Computed values

the reaction Ru(tmm)(CO)3* → Ru(CO)3* + tmm* on Ru(10-15) precovered with 8.9 CO per nm² (1.69 nm² cell, tmm: trimethylenemethane) was studied in harmonic transition-state theory on optB88-vdW//rev-vdW-DF2 (remark: the same calculation in rev-vdW-DF2 missed its lab check on clean surfaces' barriers; the saddle has no imaginary mode on a rigid slab; may be too fast, as any rise to the separated fragments isn't counted), where its base-10 logarithm of the reaction probability per incident gas molecule at 300 °C, if not blocked by the layer equals 0.0.